| Crystal | Symmetry | System | Functional | Remark | Result |
|---|---|---|---|---|---|
| gas-phase dissociative electron attachment e⁻ + SnMe2I2 → SnMe2I⁻ + I | - | - | PBE0-D3(BJ)//ωB97X-D3(BJ) | not checked against measurements | thermodynamic threshold energy at 0 K 0.47 eV |
| loss of H⁻ from gaseous CHBr⁻ to give CBr | - | - | ωB97M-V//ωB97X-D3(BJ) | not checked against measurements | energy change on dissociation at 0 K 4.11 eV |
| single H substituting for one O in amorphous In–Zn oxide of composition In:Zn = 1:1 | - | charge -1, with H bonded to Zn at 1.58 Å, Zn at 1.88 Å, and 2.79 Å from the nearest O | r2SCAN meta-GGA | a learned potential made the glass; this method's wavenumbers just missed their lab check | harmonic ν_max of H 1690 cm-1; Bader charge of H -0.40 e |
| (110)-oriented silicon in which every top surface atom carries one H atom | - | etch step (*Si)(*SiH)SiCl2 + HCl(g) → (*Si)SiCl3 + *SiH2 (HCl breaking the Si-Si chain bond; once the site has reacted with 1 HCl), 1.25 nm² cell | transition-state theory on HSE06-D3(BJ)//r2SCAN+rVV10 with a ωB97M-V cluster correction | r2SCAN+rVV10 missed its lab check on barriers | log10 of the elementary-step rate per free surface site in s⁻¹ from the gas at p = 1 Torr and T = 25 °C -25.7; log10 of the elementary-step rate per free surface site in s⁻¹ from the gas at p = 1 Torr and T = 250 °C -13.6; log10 of the elementary-step rate per free surface site in s⁻¹ from the gas at p = 1 Torr and T = 600 °C -7.0; log base 10 of the per-second reaction rate constant of the adsorbed species at 25 °C -19.3; log base 10 of the per-second reaction rate constant of the adsorbed species at 250 °C -6.1 |
| H interstitial in amorphous In-Ga-O (In:Ga = 2:1) | - | 180-atom sample no. 2 | HSE06 (relaxed in HSE06) + transition-state theory with r2SCAN prefactors | a learned potential made the glass; the activation energy is too high, to judge by measurements | Ea of defect diffusion in charge state +1, 100–400 °C 1.13 eV; log10 of the Arrhenius prefactor of the diffusivity in cm²/s for charge +1 between 100 and 400 °C -1.6 |
| 4H-silicon carbide | - | Ni at the C position (Ni_C), 4H polytype, quasi-cubic (k) C site, charge +2, Ni relaxed off the site, like an interstitial beside a vacancy, no free-carrier scattering, averaged over directions | HSE06 (partly with r2SCAN force constants) + T-matrix and Boltzmann transport | the same calculation in r2SCAN missed its lab check on dopants that give free carriers; the defect's scattering is probably a little low; rough, as it's largely extrapolated to long waves; from a small supercell, whose images affect the defect strongly | lattice thermal conductivity κL (300 K, 1e21 defects/cm³) 52.6 W/(m·K) |
| neutral As atom interacting with a neutral Xe atom in vacuum | - | lowest electronic state found, head-on collision, by centre-of-mass energy | scalar-relativistic r2SCAN | not checked against measurements | distance of closest approach at 1000 eV 0.673 Å; distance of closest approach at 3000 eV 0.4737 Å |
| AlIr | Pm3̄m, No. 221 | P hopping between interstitial positions, under 1 bar each of PH3 and H2, as if the solution stayed dilute and no compound formed | r2SCAN + harmonic transition-state theory | not checked against measurements; the real crystal is probably full of vacancies, unlike this ideal one; the small cell strains the interstitial, raising its energy; the small cell strains the saddle, raising its energy | log10 P (permeability in atoms/m/s, T = 100 °C) -79.0; log10 P (permeability in atoms/m/s, T = 400 °C) -33.4; log10 P (permeability in atoms/m/s, T = 800 °C) -12.2 |